When the etch step (*O)3Si(NH2) + HCl(g) → (*O)2SiCl(NH2) + *OH (HCl breaking the Si-O back bond) on single-silanol-terminated (101) surface of α-cristobalite SiO2 with a hydroxyl density of 4.9 nm⁻² (simulation cell of 1.63 nm²) is calculated with transition-state theory on r2SCAN+rVV10 (remark: this method missed its lab check on barriers; a higher saddle may lie on the way; a proton is already shared or passed in the adsorbed state), the log10 of the forward rate constant (s⁻¹) at 25 °C, starting from the adsorbed reactant is -20.1, the log10 of the forward rate constant (s⁻¹) at 250 °C, starting from the adsorbed reactant is -6.0 and the log10 of the forward rate constant (s⁻¹) at 600 °C, starting from the adsorbed reactant is 1.6.